| Crystal | Case | Method | Lowest Wiberg bond order from Ru to the ligand's sulfuryl O | Highest Wiberg bond order from Ru to the ligand's sulfuryl O | Ruthenium–hydroxo Wiberg bond order (WBO) | Minimum Ru–water Wiberg bond order | Highest WBI among the Ru–H2O bonds |
|---|---|---|---|---|---|---|---|
| [Ru(SO₄)₂(OH)(H₂O)₃]2- in aqueous media | octahedral, doublet, ligand bound by 2 sulfuryl O; ligand, in any protonation state: sulfate | ωB97M-V/SMD//B3LYP-D4 with no outer waters | 0.37 | 0.43 | 0.72 | 0.29 | 0.34 |